Calculated properties

a mean-field microkinetic model on r2SCAN+rVV10//rev-vdW-DF2 (worse than guessing on published processes) gives thermal ALD of ZrAl3 on Al-terminated D023-ZrAl3(110) from Zr(N(CH3)2)3Cp, then AlCl3, then H2 (doses: 10 Pa for 2 s then 100 Pa for 10 s then 100 Pa for 10 s, with 5 s purges) (remark: this model missed its lab check; the model has no sink for the precursor's carbon, so any that stays limits growth; no growth of ZrAl3, with solid ZrC favoured; that may be false, as this functional puts deposition too far uphill) a net Al loading per cycle at T = 100 °C of 0.00 atoms/nm², a net Zr loading per cycle at T = 100 °C of 0.00 atoms/nm², a net Al loading per cycle at T = 200 °C of 0.00 atoms/nm² and a net Zr loading per cycle at T = 200 °C of 0.00 atoms/nm². a mean-field microkinetic model on RPBE//rev-vdW-DF2 (worse than guessing on published processes) gives thermal ALD of TiAl on Al-terminated γ-TiAl(110) from Ti(CH3)Cl3, then Al(N(CH3)2)3, then H2 (doses: 10 Pa for 2 s then 100 Pa for 10 s then 100 Pa for 10 s, with 5 s purges) (remark: this model missed its lab check; growth from the precursor alone may be false; the model has no sink for the precursor's carbon, so any that stays limits growth; saturation is unsure, as dense layers rebuild the surface; no growth of TiAl, with solid TiC favoured; that may be false, as this functional puts deposition too far uphill; the precursor alone deposits more if its residues can form a compound) a net Al loading per cycle at T = 400 °C of -0.026 atoms/nm² and a net Ti loading per cycle at T = 400 °C of 0.00 atoms/nm². a mean-field microkinetic model on RPBE//rev-vdW-DF2 (worse than guessing on published processes) gives thermal ALD of CuAl2 on Al/Cu-terminated θ-CuAl2(101) from Cu(P(CH3)3)Cp, then AlCl3, then H2 (doses: 10 Pa for 2 s then 100 Pa for 10 s then 100 Pa for 10 s, with 5 s purges) (remark: this model missed its lab check; the precursor already loosens a ligand as it lands; the model has no sink for the precursor's carbon, so any that stays limits growth; saturation is unsure, as dense layers rebuild the surface; self-limited growth, off the film's composition) a net Al loading per cycle at T = 400 °C of 0.00 atoms/nm² and a net Cu loading per cycle at T = 400 °C of 2.0 atoms/nm². a mean-field microkinetic model on rev-vdW-DF2 (worse than guessing on published processes) gives thermal ALD of Ni2Al3 on Al-terminated Ni2Al3(10-11) from NiCp2, then Al(CH3)2Cl, then H2 (doses: 10 Pa for 2 s then 100 Pa for 10 s then 100 Pa for 10 s, with 5 s purges) (remark: this model missed its lab check; the model has no sink for the precursor's carbon, so any that stays limits growth; no growth of Ni2Al3, with solid C favoured; that may be false, as this functional puts deposition too far uphill; the co-reactant alone keeps depositing its own metal) a net Al loading per cycle at T = 400 °C of 0.00 atoms/nm² and a net Ni loading per cycle at T = 400 °C of 0.00 atoms/nm². a mean-field microkinetic model on rev-vdW-DF2 (worse than guessing on published processes) gives Al3Sc deposition on Al3Sc(111) (Al/Sc termination) by two-step thermal ALD with ScI3 dosed before AlH3(N(CH3)3) (doses: 10 Pa for 2 s then 100 Pa for 10 s, with 5 s purges) (remark: this model missed its lab check; some by-products' volatility is assumed; saturation is unsure, as dense layers rebuild the surface; by-products leave only because the model's crowding weakens their binding; the cycles deposit an excess of the co-reactant's metal, off the film's composition, with solid AlN favoured; the co-reactant alone keeps depositing its own metal; not yet steady) a net Al loading per cycle at T = 400 °C of 1600 atoms/nm². a mean-field microkinetic model on r2SCAN+rVV10//rev-vdW-DF2 (worse than guessing on published processes) gives thermal ALD of Al3Ti on Al-terminated Al3Ti(110) from Ti(CH3)2Cp2, then Al(CH3)2Cl, then H2 (doses: 10 Pa for 2 s then 100 Pa for 10 s then 100 Pa for 10 s, with 5 s purges) (remark: this model missed its lab check; the model has no sink for the precursor's carbon, so any that stays limits growth; saturation is unsure, as dense layers rebuild the surface; the cycles deposit an excess of the co-reactant's metal, with solid C favoured; the co-reactant alone keeps depositing its own metal; not yet steady) a net Al loading per cycle at T = 300 °C of 4.6 atoms/nm² and a net Ti loading per cycle at T = 300 °C of 0.00 atoms/nm². a mean-field microkinetic model on rev-vdW-DF2 (worse than guessing on published processes) gives thermal ALD of CuAl on Al/Cu-terminated η2-CuAl(001) (axes b < c < a) from Cu(P(CH3)3)(acac), then Al(C2H5)3 (doses: 10 Pa for 2 s then 100 Pa for 10 s, with 5 s purges, acac: acetylacetonate) (remark: this model missed its lab check; growth from the precursor alone may be false; the model has no sink for the precursor's carbon, so any that stays limits growth; saturation is unsure, as dense layers rebuild the surface; no growth of CuAl, with solid Al2O3 favoured; that may be false, as this functional puts deposition too far uphill; not yet steady) a net Al loading per cycle at T = 100 °C of -0.0054 atoms/nm² and a net Cu loading per cycle at T = 100 °C of 0.00 atoms/nm². a mean-field microkinetic model on r2SCAN+rVV10//rev-vdW-DF2 (worse than guessing on published processes) gives thermal ALD of NiAl on its own Al-terminated (100) surface, Ni(CH2CHCH2)Cp then Al(CH3)3 then H2 (doses: 10 Pa for 2 s then 100 Pa for 10 s then 100 Pa for 10 s, with 5 s purges) (remark: this model missed its lab check; growth from the precursor alone may be false; the precursor already loosens a ligand as it lands; the model has no sink for the precursor's carbon, so any that stays limits growth; saturation is unsure, as dense layers rebuild the surface; no growth of NiAl, with solid C favoured; that may be false, as this functional puts deposition too far uphill) a net Al loading per cycle at T = 100 °C of 0.0067 atoms/nm², a net Ni loading per cycle at T = 100 °C of 0.00 atoms/nm², a net Al loading per cycle at T = 200 °C of 0.035 atoms/nm² and a net Ni loading per cycle at T = 200 °C of 0.032 atoms/nm². a mean-field microkinetic model on rev-vdW-DF2 (worse than guessing on published processes) predicts that CoAl thermal ALD on Al/Co-terminated CoAl(110) using CoCl2 followed by Al(CH3CH(CH2)CH3)3 (doses: 10 Pa for 2 s then 100 Pa for 10 s, with 5 s purges) (remark: this model missed its lab check; growth may be false or begin too cold, as the functionals may put it too far downhill; growth from the precursor alone may be false; no growth of CoAl, with solid C favoured) has a net Al loading per cycle at T = 300 °C of 0.00 atoms/nm², a net Co loading per cycle at T = 300 °C of 0.00 atoms/nm², a net Al loading per cycle at T = 400 °C of 0.00 atoms/nm² and a net Co loading per cycle at T = 400 °C of 0.00 atoms/nm².